Calculated properties

When MnPdTe2Se2 in P2/m is calculated with PBEsol, the energy of formation is -0.31 eV/atom.

When SiGe5P8 in Cc is calculated with PBEsol, the energy of formation is 0.12 eV/atom.

We ran vdW-DF-C09 on RuZrTaN3 in P-6 (remark: doubtful: it includes the strain energy of another functional's geometry) and found that its energy of formation is -0.94 eV/atom.

We ran LAK on GeSi8C3 in Cm (remark: doubtful: it includes the strain energy of another functional's geometry) and found that its energy of formation is 0.43 eV/atom.

We ran LDA on InCuBr4 in P2/m (remark: doubtful: it includes the strain energy of another functional's geometry) and found that its energy of formation is -0.85 eV/atom.

We ran MACE-MPA-0 (machine-learned potential) on Pt3Ir5Mo7W in Pm and found that its energy of formation is -0.34 eV/atom.

We ran LDA on Ge2C3 in R-3m (remark: doubtful: it includes the strain energy of another functional's geometry) and found that its energy of formation is 0.75 eV/atom.

We ran PBEsol on marcasite-type CrSb2 (remark: not the ground state) and found that its energy of formation is 0.10 eV/atom.

When HfS2O6 in Pa-3 is calculated with MACE-MPA-0 (machine-learned potential), the energy of formation is -2.09 eV/atom.

When GaSc4N5 in R-3m is calculated with WC (remark: doubtful: it includes the strain energy of another functional's geometry), the energy of formation is -1.70 eV/atom.

We ran r2SCAN on corundum-type Ti2O3 (remark: doubtful: it includes the strain energy of another functional's geometry) and found that its energy of formation is -3.17 eV/atom. Experimentally, it has a formation enthalpy of -1521 kJ/mol, or -3.153 eV/atom (trigonal, 298 K).

We ran r2SCAN on WAs in I4_1md and found that its energy of formation is 0.15 eV/atom.

When Zr2PbBaO6 in Pm is calculated with PBE (remark: doubtful: it includes the strain energy of another functional's geometry), the energy of formation is -2.87 eV/atom.

When MoLaSb3 in Pbcm is calculated with PBE, the energy of formation is -0.48 eV/atom.

We ran PBEsol on BaAl2HfO6 in I-42m and found that its energy of formation is -2.96 eV/atom.

We ran PBEsol on Li2GeMoSe6 in R-3 and found that its energy of formation is -0.39 eV/atom.

When TaTiSn2O6 in Pmm2 is calculated with rev-vdW-DF2, the energy of formation is -2.36 eV/atom.

We ran revTPSS on ZrHfCaSrO6 in F-43m (remark: doubtful: it includes the strain energy of another functional's geometry) and found that its energy of formation is -3.28 eV/atom.

When ZnCd2MgS4 in P3m1 is calculated with rSCAN (remark: doubtful: it includes the strain energy of another functional's geometry), the energy of formation is -1.05 eV/atom.

When CoGe in P63/mmc is calculated with PBE (remark: doubtful: it includes the strain energy of another functional's geometry), the energy of formation is -0.13 eV/atom.

When InGaN2 in P3m1 is calculated with PET-OMAD-S (machine-learned potential), the energy of formation is -0.24 eV/atom.

When Sb2OSeTe in R3m is calculated with PBE (remark: doubtful: it includes the strain energy of another functional's geometry), the energy of formation is -0.29 eV/atom.

When LiPO3 in R-3c is calculated with MACE-MPA-0 (machine-learned potential), the energy of formation is -2.17 eV/atom. Experimentally, LiPO3 (monoclinic, P2/c) has a formation enthalpy of -1254.8 kJ/mol (298 K).

We ran MACE-MPA-0 (machine-learned potential) on Ag3LaBa2O7 in Pmmm and found that its energy of formation is -1.65 eV/atom.

We ran PBEsol on Zr2PbCaO6 in I-42m and found that its energy of formation is -2.92 eV/atom.

When LiK5Se3 in P-62m is calculated with PBE, the energy of formation is -1.01 eV/atom.

When Sn3Sr2BaO9 in P-3m1 is calculated with LAK (remark: doubtful: it includes the strain energy of another functional's geometry), the energy of formation is -2.52 eV/atom.

When CoAs2 in Pnnm is calculated with PBE, the energy of formation is -0.26 eV/atom. When it is measured, the formation enthalpy is -22 kcal/mol, or -0.318 eV/atom (marcasite, 298 K).

When Si2CGe in P-4m2 is calculated with LAK, the energy of formation is 0.33 eV/atom.

We ran LDA on Nb4N5 in I4/m (remark: doubtful: it includes the strain energy of another functional's geometry) and found that its energy of formation is -1.68 eV/atom.

When MgSrO2 in Pnma is calculated with MACE-MPA-0 (machine-learned potential), the energy of formation is -2.75 eV/atom.

We ran AM05 on NbZr2MoB8 in Pmmm (remark: doubtful: it includes the strain energy of another functional's geometry) and found that its energy of formation is -0.88 eV/atom.